Computed values

crystal, space group, case, method, result, expt.
IrAlMgNaO6, R3, -, HSE06, calculated min. direct gap 1.95 eV, -
AlPO4, Fd-3m, -, HSE06, calculated min. direct gap 6.77 eV, -
TiGaBiS5, P-1, -, r2SCAN+rVV10, calculated min. direct gap 0.63 eV, -
Fe2ZnF8, P-4, -, r2SCAN+U, calculated min. direct gap 3.72 eV, -
WVScO7, P2_13, -, r²SCAN, calculated min. direct gap 3.46 eV, -
ZnMoN2, P63mc, -, r²SCAN, calculated min. direct gap 1.52 eV, -
Li5AsO, Pna21, -, HSE06, calculated min. direct gap 2.53 eV; calculated E_g^SOC 2.48 eV, -
Rh3BiS6, P-1, -, r2SCAN+rVV10, calculated min. direct gap 0.66 eV, -
FePtInO5, R3m, -, r2SCAN+U, calculated min. direct gap 1.20 eV, -
MnBAs2O8, C2, -, HSE06, calculated min. direct gap 4.47 eV; volumetric mass density 3.63 g/cc; decomposition energy (negative if stable) 68 meV per atom, -
orthorhombic CaCl2, Pnnm, -, HSE06, calculated min. direct gap 7.03 eV, "band gap 10.5 eV (single crystal, XPS and quantum yield)"
Al2VO4, Imma, -, HSE06, calculated min. direct gap 2.80 eV; volumetric mass density 4.20 g/cc; decomposition energy (negative if stable) 36 meV per atom, -
zinc-blende GeSi, F-43m, -, HSE06, calculated min. direct gap 2.62 eV, -
MnFeO3H, C2/c, -, r2SCAN+U+rVV10, calculated min. direct gap 1.28 eV, -
Zn2Cu3O5, P2, -, r²SCAN, calculated min. direct gap 0.66 eV, -
FeLaGeO5, C2/c, -, HSE06, calculated min. direct gap 3.47 eV; calculated E_g^SOC 3.47 eV, -
NiTeO4, P21/c, -, PBE0, calculated min. direct gap 3.56 eV; volumetric mass density 6.33 g/cc, -
NaSbN2, I-42d, -, HSE06, calculated min. direct gap 2.53 eV, -
V2MgSe3, P6_3/mcm, -, HSE06, calculated min. direct gap 3.06 eV, -
CaBaGe, Pnma, -, HSE06, calculated min. direct gap 0.66 eV; calculated E_g^SOC 0.66 eV, -
WHf2O7, P2_1, -, r2SCAN+rVV10, calculated min. direct gap 2.40 eV, -
NiBa3Te4, P-6m2, -, r²SCAN, calculated min. direct gap 0.49 eV, -
IrSc2O6, P4_2/mnm, -, r²SCAN, calculated min. direct gap 0.40 eV, -
LaTiSbS6, Cmc21, no spin, r2SCAN+rVV10, calculated min. direct gap 0.96 eV, -
Cs2SbH, I4mm, -, HSE06, calculated min. direct gap 2.02 eV, -
ZnMgTe2, Pna2_1, -, HSE06, calculated min. direct gap 2.74 eV; volumetric mass density 4.56 g/cc; decomposition energy (negative if stable) 13 meV per atom, -
AlBiO3, Pbam, -, HSE06, calculated min. direct gap 3.22 eV, -
TeF6, Pnma, -, HSE06, calculated min. direct gap 7.16 eV, -
CuV4O11, Cm, -, r2SCAN+U, calculated min. direct gap 1.81 eV, -
Al2Te5, C2/m, -, HSE06, calculated min. direct gap 1.85 eV, -
SF2, P4_2/mnm, -, HSE06, calculated min. direct gap 2.47 eV, -
CoCuNa2F6, P2_1/c, -, HSE06, calculated min. direct gap 3.79 eV; volumetric mass density 3.94 g/cc; decomposition energy (negative if stable) 2 meV per atom, -